Formula, Theory, Remark, low-frequency dielectric constant
glassy Ge₃₃S₆₇, DFT-r2SCAN, a learned potential made the glass, 5.98
amorphous Al77Zr23 oxide, DFT-r2SCAN, a learned potential made the glass, 12.8
glassy Si₀.₆₆Ca₀.₃₄O₁.₀₈₇N₀.₃₈₂, DFT-r2SCAN, a learned potential made the glass, 9.29
glassy (Al₂O₃)₀.₅(Ta₂O₅)₀.₅, DFT-r2SCAN, a learned potential made the glass, 11.7
amorphous Ge27Se56Te17, DFT-r2SCAN, a learned potential made the glass, 10.0
glassy (HfO₂)₀.₅₉₇(SiO₂)₀.₃₅₆(Al₂O₃)₀.₀₄₇, DFT-r2SCAN, a learned potential made the glass, 11.2
glassy (HfO₂)₀.₅₆(TiO₂)₀.₄₄, DFT-r2SCAN, a learned potential made the glass, 23.7
glassy (ZrO₂)₀.₆₀₁(Nb₂O₅)₀.₂₂₇(TiO₂)₀.₁₇₂, DFT-r2SCAN, a learned potential made the glass, 24.3
glassy (SiO₂)₀.₈₃(Li₂O)₀.₀₉₉(Na₂O)₀.₀₇, DFT-r2SCAN, a learned potential made the glass, 5.30
glassy (ZnO)₀.₇₉₅(In₂O₃)₀.₁₀₈(Ga₂O₃)₀.₀₉₆, DFT-r2SCAN, a learned potential made the glass, 14.1
glassy (Ta₂O₅)₀.₆₁₃(TiO₂)₀.₃₈₇, DFT-r2SCAN, a learned potential made the glass, 21.3
glassy (Al₂O₃)₀.₅₄₁(La₂O₃)₀.₂₆₁(SiO₂)₀.₁₉₈, DFT-r2SCAN, a learned potential made the glass, 11.7
amorphous Ti63Al24La13 oxide, DFT-r2SCAN, a learned potential made the glass, 24.3
glassy (In₂O₃)₀.₂₇₄(ZnO)₀.₃₃₁(HfO₂)₀.₂₅₅(SnO₂)₀.₁₄, DFT-r2SCAN, a learned potential made the glass, 16.3
amorphous Sn79Ga21 oxide, DFT-r2SCAN, a learned potential made the glass, 13.4
glassy (ZnO)₀.₇₁(In₂O₃)₀.₂₉, DFT-r2SCAN, a learned potential made the glass, 14.2
amorphous La44Hf26Al22Y8 oxide, DFT-r2SCAN, a learned potential made the glass, 18.3